First-principles data

- CdMgSTe [Pm], [001], [010] shear strain component = +3.6%: r²SCAN calculated smallest direct gap 1.514 eV
- CdMg2Zn2S2Te3 [Cm]: PET-OMAD-S+D3(BJ) (machine-learned potential) V/N 26.0 Å^3/atom
- MgHgZn2Te3Se [Cm]: HSE06 formation energy per atom -0.68 eV atom⁻¹
- GaGeMn [P4/nmm], -3.6% biaxial strain parallel to (100), zero out-of-plane strain: r²SCAN magnetic moment 0.86 μ_B/atom; vs expt.: unstrained GaGeMn (Cu2Sb type, P4/nmm): saturation moment per atom 0.553 μB
- AgO2S2VZn [C2]: PBEsol+U directional harmonic mean hole mass ⟨1/mh*⟩⁻¹ 0.736 m₀, ΔE_mix vs. I-4 AgZnVO4 and I-4 AgZnVS4 -7.852 meV per atom
- AlCuZn2 [I-4m2]: PBEsol formation energy per atom -0.03 eV atom⁻¹
- Cd6S5Se [R3m]: PBEsol (remark: doubtful) mean high-frequency relative permittivity 6.668, average κL at 300 K 7.303 W m-1 K-1, lattice thermal conductivity perpendicular to the c axis at 300 K 7.647 W m-1 K-1, c-axis phonon thermal conductivity κph at T = 300 K 6.616 W m-1 K-1, κl,avg (300 K, no isotope scattering) 7.546 W m-1 K-1, direction-averaged n(0) 2.582
- I2Se2Zr [C2/m]: r²SCAN+D3(BJ) electron band mass 1.04 m₀